formula  symmetry  case  functional  result
AgAuCuGa2  Fmm2  -  LDA  calculated band-gap energy 0.0 eV
B2CaO6Sn  R-3  neutral B vacancy (V_B), cell size N_atoms = 40  r²SCAN  calculated largest gap near E_F 2.663 eV; calculated ε(lowest unoccupied) − ε(highest occupied) 1.021 eV
In2S(10-10) surface  P31m  film thickness 17.1 Å  BEEF-vdW  ionization potential 4.4 eV
Y5RhAu4  P4/mmm  (110) surface, 5.0 Å film  HSE  calculated band-gap energy 0.0 eV
C3NbTaW2  R3m  neutral Ta vacancy (V_Ta), 28-atom supercell, referenced to the pure elements  r²SCAN  E_f 2.6 eV
Hf5NbRh4  P4/mmm  -  MACE-MPA-0 (machine-learned potential)  mean atomic volume 18 Å^3/atom
HNSr  Cmcm  -  optB88-vdW  electron band mass 0.31 m0
Ni3Zn2Zr  P-3m1  In on the Zn site (In_Zn) (next to 8 Ni), 25% In doping  HSE  near-Fermi-level density of states (DOS, window half-width ≈ 0.4 eV) 0.444 states/eV per atom
In3AlN2P2  P3m1  neutral P vacancy (next to 3 Al and 1 In), 32-atom cell, from the pure elements  r²SCAN  E_f 3.7 eV
Ag2AlAu6  Immm  -  r²SCAN  heat of formation -0.1 eV per atom
CaMgAgGa  F-43m  -  r²SCAN+SOC  near-Fermi-level density of states (DOS, window half-width ≈ 0.2 eV) 0.444 states/eV per atom; mean Fermi speed 7.554 10⁵ m/s
Rh2ZnSn4  R-3m  -  HSE12s  calculated band-gap energy 0.0 eV